DFT results

- Cs2KSnOF5 [I4mm], -1.6% uniaxial strain along [110]: HSE12 calculated bandgap energy 5.24 eV
- BaC₂ [C2/c, monoclinic]: PBEsol volume per atom 22.5 Å^3/atom
- Al₃Te₂Se₂ [C2/m, monoclinic]: HSE06 volume per atom 23.4 Å^3/atom
- VNO2F6 [Cmmm]: LDA calculated bandgap energy 3.28 eV
- Sr₂IrGe [R3m, rhombohedral]: r²SCAN bulk modulus K 29 GPa
- Hf6Bi2As [P-62m]: HISS+SOC volume per atom 21.5 Å^3/atom
- Kr [Fm3̄m, cubic], pressure: 4 GPa: LDA median energy of optical transitions 12.07 eV
- Ta4C3P [R-3m]: PET-OMat-S (machine-learned potential) (remark: without LO-TO splitting) highest Γ-point phonon frequency 654 1/cm
- Ag₂CuF₄ [Cmce, orthorhombic]: r²SCAN net spin moment 0.14 μ_B/atom
- Mo₃Se₂S₂Te₂ [Cm, monoclinic]: r2SCAN+rVV10 (remark: doubtful) effective mass of electrons 0.66 m_e
- ScMn2Ge4 [I4/mmm]: MACE-MPA-0 (machine-learned potential) (remark: doubtful: the cell is unstable against strain in DFT) C44 2.34 GPa, Poisson's ratio from the Hill-averaged bulk and shear moduli 0.403
- Hf8Pt [I4/mmm]: SevenNet-l3i5 (machine-learned potential) formation energy -0.19 eV per atom
- Zr₂Ta₂CN₃ [Imm2, orthorhombic]: SevenNet-l3i5 (machine-learned potential) softest optical mode frequency at q = 0 (negative if unstable) 89.20 1/cm
- Lu2Ni3MnGe4 [P-4m2]: WC (remark: doubtful) net spin moment 0.20 μ_B/atom
- Zr₂Ni₄ZnAl [P3̄m1, trigonal]: r²SCAN electronic density of states near the Fermi level (within about 0.2 eV) 0.673 states/eV per atom, G_Hill 58.79 GPa, Young's modulus (Voigt–Reuss–Hill average) 157.0 GPa, C11 244.8 GPa, C12 127.5 GPa, C13 111.2 GPa
- Ta₂FeIr₃ [Cmmm, orthorhombic]: PBEsol softest optical mode frequency at q = 0 (negative if unstable) 69.21 1/cm
- La₃In₂Ga [P3̄m1, trigonal]: mBEEF electronic density of states near the Fermi level (within about 0.2 eV) 0.533 states/eV per atom
- V₂Pt₃S₃Se₇ [P3m1, trigonal]: rev-vdW-DF2 volume per atom 19.9 Å^3/atom
- La₅Y₃Sb₈ [R3̄m, rhombohedral], +1.5% (0001) biaxial strain: PBEsol E(ε) − E(0) 3.345 meV atom⁻¹, average in-plane normal stress (+ tensile, − compressive) 1.196 GPa
- CN2OSe2 [P212121]: rev-vdW-DF2 photon energy at which the absorption coefficient reaches 10 μm⁻¹ 1.658 eV, power reflection coefficient at 589 nm 34.72 %, n(589 nm) 2.188, Im(ñ) at 589 nm 1.801, n(193 nm) 1.901, Im(ñ) at 193 nm 0.892
- Au3AgIn2 [P3m1]: PET-OMat-S (machine-learned potential) softest optical mode frequency at q = 0 (negative if unstable) 34.08 1/cm
- InGa2AlSb4 [Ama2]: rSCAN (remark: doubtful: it includes the strain energy of another functional's geometry) energy relative to the I4̄ ordering 9.190 meV atom⁻¹
- TiRuFe₂ [P4/mmm, tetragonal]: PBEsol+DMFT (remark: not the ground state) long-time d-shell moment in the paramagnet (maximum over sites) 1.460 μ_B, maximum short-time (τ = 0) d-shell moment 2.197 μ_B, quasiparticle mass enhancement 1/Z 2.914
- ReW₃Se₇Te [P3m1, trigonal]: HSE06+D3(BJ) calculated bandgap energy 0.00 eV